Computed values

compound & symmetry & method & result \\
\hline
ScGa2 intermetallic & Cmmm, orthorhombic & r2SCAN meta-GGA & ε2 at 3 eV excluding the intraband (Drude) term 17; ε2 at 5 eV excluding the intraband (Drude) term 10 \\
Ga5AlSn intermetallic & P4/mmm, tetragonal & r2SCAN meta-GGA & ε2 at 3 eV excluding the intraband (Drude) term 7.7; ε2 at 5 eV excluding the intraband (Drude) term 2.0 \\
scandium rhodium boride (Sc2Rh5B4) & Fmmm, orthorhombic & r2SCAN meta-GGA & ε2 at 3 eV excluding the intraband (Drude) term 12; ε2 at 5 eV excluding the intraband (Drude) term 8.7 \\
lanthanum aluminum oxide (La3Al2O7) & I4/mmm, tetragonal & r2SCAN meta-GGA & ε2 at 0.5 eV excluding the intraband (Drude) term 0.00; ε2 at 0.75 eV excluding the intraband (Drude) term 0.42; ε2 at 1 eV excluding the intraband (Drude) term 2.0; ε2 at 1.25 eV excluding the intraband (Drude) term 3.6; ε2 at 1.5 eV excluding the intraband (Drude) term 4.2; ε2 at 2 eV excluding the intraband (Drude) term 2.1 \\
C14 WBe2 & - & r2SCAN meta-GGA & ε2 at 0.5 eV excluding the intraband (Drude) term 45; ε2 at 0.75 eV excluding the intraband (Drude) term 37; ε2 at 1 eV excluding the intraband (Drude) term 29; ε2 at 1.25 eV excluding the intraband (Drude) term 28; ε2 at 1.5 eV excluding the intraband (Drude) term 34; ε2 at 2 eV excluding the intraband (Drude) term 28 \\
europium ruthenium phosphide (EuRu2P2) & I4/mmm, tetragonal & r2SCAN meta-GGA & ε2 at 3 eV excluding the intraband (Drude) term 13; ε2 at 5 eV excluding the intraband (Drude) term 9.3 \\
lanthanum silver silicide (La3Ag4Si4) & Immm, orthorhombic & r2SCAN meta-GGA & ε2 at 0.5 eV excluding the intraband (Drude) term 26; ε2 at 0.75 eV excluding the intraband (Drude) term 17; ε2 at 1 eV excluding the intraband (Drude) term 14; ε2 at 1.25 eV excluding the intraband (Drude) term 17; ε2 at 1.5 eV excluding the intraband (Drude) term 18; ε2 at 2 eV excluding the intraband (Drude) term 17 \\
La4IrTe2Se & P2/m, monoclinic & r2SCAN+rVV10 & ε2 at 3 eV excluding the intraband (Drude) term 9.3; ε2 at 5 eV excluding the intraband (Drude) term 10 \\
Th3Co3Sb4 & I-43d & r2SCAN meta-GGA & ε2 at 3 eV excluding the intraband (Drude) term 18; ε2 at 5 eV excluding the intraband (Drude) term 13 \\
Ti5TaSn2 intermetallic & I4/mmm, tetragonal & r2SCAN meta-GGA & ε2 at 0.5 eV excluding the intraband (Drude) term 56; ε2 at 0.75 eV excluding the intraband (Drude) term 41; ε2 at 1 eV excluding the intraband (Drude) term 32; ε2 at 1.25 eV excluding the intraband (Drude) term 31; ε2 at 1.5 eV excluding the intraband (Drude) term 23; ε2 at 2 eV excluding the intraband (Drude) term 21 \\
Y3ScZn2 intermetallic & P4/mmm, tetragonal & r2SCAN meta-GGA & ε2 at 0.5 eV excluding the intraband (Drude) term 32; ε2 at 0.75 eV excluding the intraband (Drude) term 24; ε2 at 1 eV excluding the intraband (Drude) term 27; ε2 at 1.25 eV excluding the intraband (Drude) term 28; ε2 at 1.5 eV excluding the intraband (Drude) term 18; ε2 at 2 eV excluding the intraband (Drude) term 15 \\
Sc6PtAu5 & Immm & r2SCAN meta-GGA & ε2 at 3 eV excluding the intraband (Drude) term 6.2; ε2 at 5 eV excluding the intraband (Drude) term 9.4 \\
Zr3Rh2Pd intermetallic & P4/mmm, tetragonal & r2SCAN meta-GGA & ε2 at 3 eV excluding the intraband (Drude) term 8.5; ε2 at 5 eV excluding the intraband (Drude) term 12 \\
zirconium rhodium aluminum boride (Zr2Rh5AlB2) & P4/mbm, tetragonal & r2SCAN meta-GGA & ε2 at 3 eV excluding the intraband (Drude) term 16; ε2 at 5 eV excluding the intraband (Drude) term 13 \\
palladium telluride (PdTe) & R-3m, rhombohedral & r2SCAN+rVV10 & ε2 at 0.5 eV excluding the intraband (Drude) term 53; ε2 at 0.75 eV excluding the intraband (Drude) term 37; ε2 at 1 eV excluding the intraband (Drude) term 34; ε2 at 1.25 eV excluding the intraband (Drude) term 33; ε2 at 1.5 eV excluding the intraband (Drude) term 28; ε2 at 2 eV excluding the intraband (Drude) term 10 \\
CaLa2Au intermetallic & Cmcm, orthorhombic & r2SCAN meta-GGA & ε2 at 3 eV excluding the intraband (Drude) term 6.5; ε2 at 5 eV excluding the intraband (Drude) term 4.8 \\
TiPd12Bi3 intermetallic & P4/mmm, tetragonal & r2SCAN meta-GGA & ε2 at 0.5 eV excluding the intraband (Drude) term 56; ε2 at 0.75 eV excluding the intraband (Drude) term 43; ε2 at 1 eV excluding the intraband (Drude) term 41; ε2 at 1.25 eV excluding the intraband (Drude) term 36; ε2 at 1.5 eV excluding the intraband (Drude) term 34; ε2 at 2 eV excluding the intraband (Drude) term 35 \\
ZrTi2Fe intermetallic & P4/mmm, tetragonal & r2SCAN meta-GGA & ε2 at 0.5 eV excluding the intraband (Drude) term 62; ε2 at 0.75 eV excluding the intraband (Drude) term 49; ε2 at 1 eV excluding the intraband (Drude) term 35; ε2 at 1.25 eV excluding the intraband (Drude) term 38; ε2 at 1.5 eV excluding the intraband (Drude) term 31; ε2 at 2 eV excluding the intraband (Drude) term 24 \\
Ni5Cu intermetallic & P4/mmm, tetragonal & r2SCAN meta-GGA & ε2 at 0.5 eV excluding the intraband (Drude) term 67; ε2 at 0.75 eV excluding the intraband (Drude) term 39; ε2 at 1 eV excluding the intraband (Drude) term 31; ε2 at 1.25 eV excluding the intraband (Drude) term 31; ε2 at 1.5 eV excluding the intraband (Drude) term 27; ε2 at 2 eV excluding the intraband (Drude) term 19 \\
YAg2Ga intermetallic & P63/mmc, hexagonal & r2SCAN meta-GGA & ε2 at 3 eV excluding the intraband (Drude) term 12; ε2 at 5 eV excluding the intraband (Drude) term 7.0 \\
europium cadmium arsenide (Eu2CdAs2) & Cmc21, orthorhombic & r2SCAN+rVV10 & ε2 at 0.5 eV excluding the intraband (Drude) term 8.0; ε2 at 0.75 eV excluding the intraband (Drude) term 8.5; ε2 at 1 eV excluding the intraband (Drude) term 8.1; ε2 at 1.25 eV excluding the intraband (Drude) term 6.0; ε2 at 1.5 eV excluding the intraband (Drude) term 5.4; ε2 at 2 eV excluding the intraband (Drude) term 5.1 \\
Zr5TaGe4 & P4/m & r2SCAN meta-GGA & ε2 at 0.5 eV excluding the intraband (Drude) term 44; ε2 at 0.75 eV excluding the intraband (Drude) term 30; ε2 at 1 eV excluding the intraband (Drude) term 26; ε2 at 1.25 eV excluding the intraband (Drude) term 23; ε2 at 1.5 eV excluding the intraband (Drude) term 21; ε2 at 2 eV excluding the intraband (Drude) term 17 \\
NbPdPt intermetallic & Pmmm, orthorhombic & r2SCAN meta-GGA & ε2 at 3 eV excluding the intraband (Drude) term 24; ε2 at 5 eV excluding the intraband (Drude) term 10 \\
Ta3SiC & Cmcm & r2SCAN meta-GGA & ε2 at 3 eV excluding the intraband (Drude) term 16; ε2 at 5 eV excluding the intraband (Drude) term 12 \\